With r²SCAN+rVV10, we obtain for a-Hf$_{0.71}$Y$_{0.19}$Si$_{0.1}$O$_{1.91}$ (remark: a learned potential made the glass) a minimum thermal conductivity at 300 K (Cahill-Pohl model) of 0.92 W/(m K), a Cahill–Pohl κ$_{min}$(T → ∞) of 1.0 W/(m K), a longitudinal sound speed c$_{L}$ of 4.76 km s⁻¹ and a shear wave velocity of 2.56 km s⁻¹.

With r²SCAN+rVV10, we obtain for a-Se$_{0.84}$As$_{0.11}$Ge$_{0.05}$ (remark: a learned potential made the glass; its conductivities tend to be high) a minimum thermal conductivity at 300 K (Cahill-Pohl model) of 0.24 W/(m K), a Cahill–Pohl κ$_{min}$(T → ∞) of 0.24 W/(m K), a longitudinal sound speed c$_{L}$ of 2.06 km s⁻¹ and a shear wave velocity of 1.08 km s⁻¹.

With r²SCAN+rVV10, we obtain for a-Zn$_{0.79}$Al$_{0.21}$O$_{x}$ (remark: a learned potential made the glass) a minimum thermal conductivity at 300 K (Cahill-Pohl model) of 1.0 W/(m K), a Cahill–Pohl κ$_{min}$(T → ∞) of 1.2 W/(m K), a longitudinal sound speed c$_{L}$ of 5.50 km s⁻¹ and a shear wave velocity of 2.72 km s⁻¹.

Calculations on amorphous indium gallium zinc oxide (Ga/(In+Ga+Zn) = 0.28, Zn/(In+Ga+Zn) = 0.24) with r²SCAN+rVV10 (remark: a learned potential made the glass) yield a minimum thermal conductivity at 300 K (Cahill-Pohl model) of 0.92 W/(m K), a Cahill–Pohl κ$_{min}$(T → ∞) of 1.0 W/(m K), a longitudinal sound speed c$_{L}$ of 4.99 km s⁻¹ and a shear wave velocity of 2.52 km s⁻¹.

Calculations on amorphous Zr52Y48 oxide with r²SCAN+rVV10 (remark: a learned potential made the glass) yield a minimum thermal conductivity at 300 K (Cahill-Pohl model) of 1.0 W/(m K), a Cahill–Pohl κ$_{min}$(T → ∞) of 1.2 W/(m K), a longitudinal sound speed c$_{L}$ of 5.94 km s⁻¹ and a shear wave velocity of 3.10 km s⁻¹.

Calculations on amorphous H39Si22N21C18 at 2.007 g/cm³ with r²SCAN+rVV10 (remark: a learned potential made the glass) yield a minimum thermal conductivity at 300 K (Cahill-Pohl model) of 1.5 W/(m K), a Cahill–Pohl κ$_{min}$(T → ∞) of 2.0 W/(m K), a longitudinal sound speed c$_{L}$ of 7.45 km s⁻¹ and a shear wave velocity of 4.37 km s⁻¹.

Calculations on a-Al$_{0.54}$Ba$_{0.25}$Si$_{0.16}$Zr$_{0.05}$O$_{1.48}$ with r²SCAN+rVV10 (remark: a learned potential made the glass) yield a minimum thermal conductivity at 300 K (Cahill-Pohl model) of 0.88 W/(m K), a Cahill–Pohl κ$_{min}$(T → ∞) of 0.97 W/(m K), a longitudinal sound speed c$_{L}$ of 5.00 km s⁻¹ and a shear wave velocity of 2.71 km s⁻¹.

With r²SCAN+rVV10, we obtain for amorphous gallium indium zinc oxide (In/(Ga+In+Zn) = 0.32, Zn/(Ga+In+Zn) = 0.32) (remark: a learned potential made the glass) a minimum thermal conductivity at 300 K (Cahill-Pohl model) of 0.93 W/(m K), a Cahill–Pohl κ$_{min}$(T → ∞) of 1.0 W/(m K), a longitudinal sound speed c$_{L}$ of 4.98 km s⁻¹ and a shear wave velocity of 2.57 km s⁻¹.

Calculations on amorphous hafnium lanthanum yttrium oxynitride (Hf$_{0.7}$La$_{0.23}$Y$_{0.07}$O$_{0.868}$N$_{0.655}$) with r²SCAN+rVV10 (remark: a learned potential made the glass) yield a minimum thermal conductivity at 300 K (Cahill-Pohl model) of 0.79 W/(m K), a Cahill–Pohl κ$_{min}$(T → ∞) of 0.86 W/(m K), a longitudinal sound speed c$_{L}$ of 4.52 km s⁻¹ and a shear wave velocity of 2.33 km s⁻¹.

Calculations on a-In$_{0.85}$Sn$_{0.08}$Al$_{0.07}$O$_{x}$ with r²SCAN+rVV10 (remark: a learned potential made the glass) yield a minimum thermal conductivity at 300 K (Cahill-Pohl model) of 0.91 W/(m K), a Cahill–Pohl κ$_{min}$(T → ∞) of 1.0 W/(m K), a longitudinal sound speed c$_{L}$ of 5.10 km s⁻¹ and a shear wave velocity of 2.54 km s⁻¹.

Calculations on amorphous Ti51Te49 oxide with r²SCAN+rVV10 (remark: a learned potential made the glass) yield a minimum thermal conductivity at 300 K (Cahill-Pohl model) of 0.81 W/(m K), a Cahill–Pohl κ$_{min}$(T → ∞) of 0.88 W/(m K), a longitudinal sound speed c$_{L}$ of 4.25 km s⁻¹ and a shear wave velocity of 2.42 km s⁻¹.

Calculations on a-S$_{0.39}$Sb$_{0.33}$Te$_{0.17}$Ag$_{0.11}$ with r²SCAN+rVV10 (remark: a learned potential made the glass; its conductivities tend to be high) yield a minimum thermal conductivity at 300 K (Cahill-Pohl model) of 0.30 W/(m K), a Cahill–Pohl κ$_{min}$(T → ∞) of 0.31 W/(m K), a longitudinal sound speed c$_{L}$ of 2.51 km s⁻¹ and a shear wave velocity of 1.31 km s⁻¹.

Calculations on a-Nb$_{0.34}$Zr$_{0.3}$Y$_{0.2}$Sc$_{0.16}$O$_{1.99}$ with r²SCAN+rVV10 (remark: a learned potential made the glass) yield a minimum thermal conductivity at 300 K (Cahill-Pohl model) of 0.99 W/(m K), a Cahill–Pohl κ$_{min}$(T → ∞) of 1.1 W/(m K), a longitudinal sound speed c$_{L}$ of 5.48 km s⁻¹ and a shear wave velocity of 2.82 km s⁻¹.

Calculations on a-Te$_{0.79}$Sn$_{0.13}$Sb$_{0.08}$ with r²SCAN+rVV10 (remark: a learned potential made the glass; its conductivities tend to be high) yield a minimum thermal conductivity at 300 K (Cahill-Pohl model) of 0.23 W/(m K), a Cahill–Pohl κ$_{min}$(T → ∞) of 0.24 W/(m K), a longitudinal sound speed c$_{L}$ of 2.24 km s⁻¹ and a shear wave velocity of 1.18 km s⁻¹.

Calculations on a-Te$_{0.86}$Ag$_{0.14}$ with r²SCAN+rVV10 (remark: a learned potential made the glass; its conductivities tend to be high) yield a minimum thermal conductivity at 300 K (Cahill-Pohl model) of 0.26 W/(m K), a Cahill–Pohl κ$_{min}$(T → ∞) of 0.26 W/(m K), a longitudinal sound speed c$_{L}$ of 2.40 km s⁻¹ and a shear wave velocity of 1.23 km s⁻¹.

Calculations on amorphous Zr63Si29Hf8 oxide with r²SCAN+rVV10 (remark: a learned potential made the glass) yield a minimum thermal conductivity at 300 K (Cahill-Pohl model) of 1.1 W/(m K), a Cahill–Pohl κ$_{min}$(T → ∞) of 1.2 W/(m K), a longitudinal sound speed c$_{L}$ of 5.75 km s⁻¹ and a shear wave velocity of 3.10 km s⁻¹.